Simulation summary

crystal  space group  system  functional  remark  calculated band gap [eV]  experiment
Ba4Si2SeS7  P1  -  r2SCAN  -  3.33  -
BaMg  Pm-3m  -  HSE06  -  0.00  -
Ti2HgI2Br2  C2/m  -  revTPSS  -  0.21  -
BaPdO3  P6_322  at the lattice parameters of CaPdO3  DD-PBE0  -  3.32  -
chalcostibite copper antimony disulphide  -  -  HSE06  -  1.61  band gap = 1.5 eV (approximate)
CaLaRhPt  Amm2  -  r2SCAN  -  0.00  -
Pt2CuAl6  P-3m1  -  TM  -  0.00  -
MgPb3S3Se  R3m  -  PBEsol  -  0.15  -
Ba3P2O8  R-3m  -  HLE17  -  6.28  -
Mn2CdHgS3Se  Pm  -  EV93  not the ground state  0.80  -
SrLa2Se3  P-3m1  -  MS0  -  0.00  -
NaMgVO4  Cmcm  -  PBEsol  -  3.59  -
trigonal elemental selenium  P3_121  (10-10) biaxial strain, ε = -1.5%  rVV10  -  0.67  unstrained Se (P3121): band gap = 1.8 eV (298 K)
GeSi3  Pmmn  -  LDA (VWN)  -  0.45  -
TiZrGe  I4/mmm  -  vdW-DF-C09  -  0.00  -
AgCuCdSiSe4  I-4  -  HSE06  -  1.43  -
ScGaAl2N4  Cmmm  under 8 GPa  r2SCAN  -  2.62  -
VO4  C2/c  -  GW (G0W0 from HSE06)  -  3.43  -
Mo2O2IBr3  P1  -  optB88-vdW  -  0.00  -
BaSr5SSe3Te2  Cm  -  DD-RSH-CAM  -  3.27  -
lanthanum aluminium oxide (LaAlO3)  Imma  -  HSE06  -  5.25  LaAlO3 (perovskite, R-3c): band gap = 5.6 eV
CaIrSn  P4/nmm  ε_biax = +3% in the (001) plane, all other strains zero  HSE06  -  0.00  -
Zn5S2Se2Te  R3m  -  HSE06  -  1.24  -
Zr4ZnSn  I422  -  r2SCAN  -  0.00  -
YScNb2Ge2  P4mm  -  PBEsol  -  0.00  -
CuIrS2  R-3m  -  PBEsol  -  0.84  -
Mg2CdZnTe4  Cm  ε_[010] = +1.5%, uniaxial  PBEsol  -  1.38  -
Cd4SbAsI2  I-4  -  HSE06  -  1.40  -
InGa2AlO6  R-3  (0001) biaxial strain, ε = -0.75%  HSE06  -  4.56  -
Hg4STe3  P3m1  -  PBEsol+D3(BJ)  -  0.00  -
weberite-type La3TaO7  Cmcm  +0.5% uniaxial strain along [100]  HSE06  -  5.03  unstrained La3TaO7 (orthorhombic weberite, Cmcm): band gap = 4.6 eV
Ga3AlP2As2  Pmm2  -  HSE06  -  1.89  -